At the PBEsol (partly with r2SCAN force constants) + T-matrix and Boltzmann transport level, K on Ga's site in β-Ga2O3 in C2/m (octahedral Ga site, charge -2, no free-carrier scattering, 1e20 defects/cm³) (remark: the same calculation in r2SCAN missed its lab check on dopants that give free carriers; the defect's scattering is probably a little low; the longest shear waves are probably too slow) shows a mean phonon-defect scattering rate (1 THz) of 1.0 ns⁻¹.

At the RPBE on r2SCAN geometries level, Be on Ru's site in RuTi in Pm-3m (rich limits set by the pure elements or spontaneous vacancies, ignoring other compounds) (remark: not checked against measurements) shows a solution energy (Ru-rich, Be from bulk Be) of 1.40 eV and a solution energy (Ti-rich, Be from bulk Be) of -0.08 eV.